Simulation summary

Formula & Case & Method & Remark & Result \\
\hline
amorphous SiO$_2$ with 4.1×10¹⁴ OH/cm² & reaction O-H* + MoCl5 → O-MoCl4* + HCl at a full inhibitor layer of trimethoxy(phenyl)silane (bound by SiPh(OMe)3 + H* → SiC8H11O2* + CH4O; 2.1 per nm²), 1.45 nm² cell & r2SCAN+rVV10 & not checked against measurements; one patch of a glass that a learned potential made; the slab has a lower form & reaction energy (from the separated reactants to the separated products) 0.39 eV \\
clean TiN (100) facet & reaction MoO2Cl2 → MoO2Cl* + Cl* at a full inhibitor layer of bis(dimethylamino)dimethylsilane (bound by SiMe2(NMe2)2 → SiC4H12N* + C2H6N*; 1.1 per nm²), less one molecule per cell,, 1.78 nm² cell, gas at 10 Pa & transition-state theory on rev-vdW-DF2//r2SCAN+rVV10 & not checked against measurements; its electronic state is in doubt; the product can fall back, so it assumes a further step that takes 1 s; with estimated vibrations & log10 of the net rate per site in s⁻¹, ignoring competing reactions (250 °C) -5.3; log10 of the net rate per site in s⁻¹, ignoring competing reactions (400 °C) -3.9; log10 of the net rate per site in s⁻¹, ignoring competing reactions (550 °C) -3.0 \\
clean Ru(0001) & reaction RuO4 → RuO3* + O* at a full inhibitor layer of trichloro(propyl)silane (bound by Si(nPr)Cl3 → SiC3H7Cl* + 2 Cl*; 1.3 per nm²), 1.57 nm² cell, gas at 10 Pa & transition-state theory on optB88-vdW//r2SCAN+rVV10 & not checked against measurements; from a constrained structure, not a true saddle; its electronic state is in doubt; other bonds change too; with estimated vibrations & log10 of the net rate per site in s⁻¹, ignoring competing reactions (150 °C) 4.3; log10 of the net rate per site in s⁻¹, ignoring competing reactions (250 °C) 4.3; log10 of the net rate per site in s⁻¹, ignoring competing reactions (350 °C) 4.2 \\
AlN(0001) with 3 OH + 1 H$_2$O per four top-layer Al atoms, one on each & etch step *Al + *OH + HF(g) + NH3(g) → *Al-F + H2O(g) + NH3(g) (HF turning OH into H2O, with NH3 as the proton's relay), 1.00 nm² cell & HSE06-D3(BJ)//r2SCAN+rVV10 & one edge is a state of the slab's back; other bonds change too; the polar slab has an unscreened field; the surface is metastable, as it has a lower form & theoretical gap of the thin slab with its surface states (after the step, with any gaseous product gone) 3.95 eV; highest occupied level of the slab (after the step, with any gaseous product gone, relative to vacuum) -7.57 eV; lowest unoccupied level of the slab (after the step, with any gaseous product gone, relative to vacuum) -3.62 eV \\
amorphous InGaZnO4 & In atom (with a share of the trapped electrons; neighbours O at 2.18, 2.18, 2.27 and 2.27 Å; H at 2.28 Å; nearest metal Zn at 2.86 Å; 1.87 Å from the defect) at an O vacancy holding one H (charge -1; as H on metal; the missing O was bonded to 1 In, 1 Ga and 1 Zn; nearest metals In at 1.9 Å, Ga at 2.1 Å, Zn at 2.1 Å, Ga at 2.8 Å and Ga at 3.2 Å) & LAK ΔSCF on r2SCAN geometries & not checked against measurements; a learned potential made the glass; it may ionize in a larger cell; metals trap two of the electrons, and in HSE06 such forms are almost never as stable as charge +1; without the cell's charged background, about 0.2 eV higher per unit of positive charge & core-level In 3d binding-energy shift (relative to its element's mean in the defect-free film) -1.03 eV \\
β-Si$_3$N$_4$(10$\bar{1}$0) surface with 4.5 NH$_2$ and 4.5 NH groups per nm² & Hf atom (bonded to 4 Cl, and to 2 N of the surface) of intact adsorbed HfCl4, coverage 0.76 per nm² & PBEsol ΔSCF on r2SCAN+rVV10 geometries & its lab check passed, but had no case like this; its calibration, in a metal, may not carry over; less sure for a transition metal in a compound & core-level Hf 4f7/2 binding energy (from the vacuum level of the adsorbate-free surface, calibrated to one measured line) 20.69 eV \\
polar orthorhombic (Pca21) HfO$_2$ with Mg on 3.12% of the cation sites and compensating vacancies on 1.56% of the O sites & (111) film at -2% biaxial strain, one quasi-random Hf31MgO63 cell, lowest unconstrained path found for polarization reversal in 32 formula units & HSE06 on r2SCAN+rVV10 geometries & - & theoretical band gap (at the transition state) 5.48 eV \\
am-HfO$_2$ with 6.7 F per nm² of surface & reaction Hf* + 4 F* + 3 H2(g) → Hf vacancy + HfH3F(g) + 3 HF(g) at a top Hf atom (originally bonded to 5 F and 1 O), 1.19 nm² cell & HSE06-D3(BJ)//r2SCAN+rVV10 & r2SCAN+rVV10 missed its lab check on which materials etch; one patch of a glass that a learned potential made; the surface is metastable, as it has a lower form & overall reaction energy per atom removed 10.37 eV \\